DFT results

Formula; Symmetry; System; Method; Remark; Result
Cu2SnS2Se; Imm2; -; r2SCAN; -; ΔEf -0.41 eV atom⁻¹
monoclinic CsSrSb2As2; Pm; -; LDA+U; -; density of states within about 0.2 eV of the Fermi energy 0.336 states/eV per atom
tetragonal CuPN2; I-42d; -; PET-OMAD-S (machine-learned potential); -; atomic volume 9.5 Å3/atom
tetragonal Hf8Rh2AgAu; I4/mmm; -3% biaxial strain in the (110) plane, other dimensions held; PBEsol; -; lowest optical phonon frequency at Γ (imaginary shown as negative) 65.58 1/cm
Zn2SnSe4; I-4; at 3 GPa; PBEsol; doubtful; "ε∞ (isotropic average) 9.429; polarization-averaged long-wavelength refractive index 3.071"
RbInO2; R-3m; +3% uniaxial strain along [0001]; LDA; -; "ΔE vs. the undeformed cell 6.939 meV atom⁻¹; σ (uniaxial, tension positive) 5.010 GPa"
Th2NAsO; P3m1; +1% biaxial strain in the (0001) plane; r²SCAN+D3(BJ)-ATM; -; "lowest optical phonon frequency at Γ (imaginary shown as negative) 90.90 1/cm; ε∞ (isotropic average) 8.557; polarization-averaged long-wavelength refractive index 2.925"
rhombohedral PtNi3O6; R3; +2% biaxial strain in the (0001) plane; PBEsol; doubtful: the gap is so narrow that the bands may be crossed or inverted; theoretical electronic band gap 0.12 eV
tetragonal Hf3TaNb2Au2; I4mm; -; LDA; -; density of states within about 0.4 eV of the Fermi energy 0.941 states/eV per atom
zinc blende magnesium telluride; -; +2% uniaxial strain along [110], other dimensions held; AM05; -; "ΔE vs. the undeformed cell 2.964 meV atom⁻¹; σ (uniaxial, tension positive) 1.086 GPa"
trigonal Cs6OTe2; P-3m1; -; optPBE-vdW; -; "elastic stiffness coefficient c44 5.98 GPa; VRH Poisson's ratio 0.274; longitudinal sound velocity vl (polycrystalline) 2.315 km s⁻¹; transverse wave speed cT in a polycrystalline solid 1.292 km s⁻¹; Debye temperature (elastic) 121.7 K"
monoclinic MoCu; P21/m; on the lattice of MoAg; PBEsol; -; electrical resistivity at 300 K 25.6 micro-ohm cm
tetragonal WSi; P4/nmm; +1% uniaxial strain along [100]; r2SCAN; -; "unit cell dimension c 5.565 Å; density 12.53 g cm⁻³; avg. NN distance rNN 2.572 Å; shortest center-to-vertex distance in the Si coordination polyhedron 2.572 Å; distance from silicon to the furthest atom in its first coordination sphere 3.199 Å; mean strain normal to the load axis -0.295 %"
tetragonal ordered Ca0.8Sr0.2O; I4/m; -; PBEsol; doubtful; effective mass of electrons 0.55 m_e
Ca2RuIrGaSi; Pmm2; -; PBEsol; -; atomic volume 20.2 Å3/atom
monoclinic Y2ScZrP4; P2/m; -; PET-OMAD-S (machine-learned potential); -; ΔEf -1.60 eV atom⁻¹
YLuVAsO8; I-4m2; -; PBEsol; -; Debye temperature (elastic) 450.5 K
Ti2NbZn; Cmmm; -; SevenNet-l3i5 (machine-learned potential); -; Γ-point frequency of the computational cell's topmost phonon branch 213.7 1/cm
spinel In5AgS8; -; -; LDA; -; atomic volume 22.1 Å3/atom
MnRh2Ga; Fm-3m; -0.75% uniaxial strain along [001]; LDA+SOC; -; magnetization M 1.02 Bohr magnetons per atom
Nb2Ru2CN; Pm; on the lattice of Mo2Ru2CN; r2SCAN; -; "avg. NN distance rNN 2.067 Å; mean distance d_avg of the 3 nearest atoms from the Nb site 2.141 Å"
rhombohedral PbCdSe2; R-3m; -1% uniaxial strain along [0001]; r2SCAN; -; "cell parameter a 4.209 Å; unit cell dimension c 20.35 Å; density 7.620 g cm⁻³; avg. NN distance rNN 2.919 Å; shortest center-to-vertex distance in the Pb coordination polyhedron 3.062 Å; distance from lead to the furthest atom in its first coordination sphere 3.062 Å"
TiTa2VC2; Pm; -; r²SCAN-L; -; theoretical electronic band gap 0.00 eV
monoclinic ordered Mg0.25Cd0.25Zn0.5Te0.25S0.75; Cm; -; optPBE-vdW; -; ΔEf -0.89 eV atom⁻¹
tetragonal PdNiSn; P42/mmc; -; PET-OMat-S (machine-learned potential); -; lowest optical phonon frequency at Γ (imaginary shown as negative) -47.36 1/cm
trigonal In3PSb2; P3m1; -; PET-OMat-S (machine-learned potential); -; "isotropic shear modulus μ (Hill approximation) 20.29 GPa; E_VRH 52.30 GPa; elastic stiffness coefficient c11 73.05 GPa; elastic stiffness coefficient c12 28.88 GPa; elastic stiffness coefficient c13 20.70 GPa; elastic stiffness coefficient c33 84.67 GPa"
Co3Pt; Pm-3m; -; MS-B86bl; -; atomic volume 12.2 Å3/atom
hexagonal tin arsenide; P63/mmc; on the lattice of AlAs; r2SCAN; -; "density of states within about 0.2 eV of the Fermi energy 0.271 states/eV per atom; average Fermi velocity 10.06 10⁵ m/s"
Heusler TiPd2Sn; -; -; BEEF-vdW; -; "density of states within about 0.2 eV of the Fermi energy 0.651 states/eV per atom; average Fermi velocity 3.257 10⁵ m/s"
monoclinic K4H2ClBr; P2/m; -1.5% biaxial strain in the (001) plane; r²SCAN+D4; -; "ΔE vs. the undeformed cell 1.093 meV atom⁻¹; mean in-plane normal stress in the tension-positive convention -0.424 GPa"
K2LiTlI4; P2/m; -; r2SCAN; -; effective mass of electrons 0.54 m_e
tetragonal In2AlP2As; I-4m2; -; PBEsol; without LO-TO splitting; highest-frequency Γ mode without LO–TO splitting 394 1/cm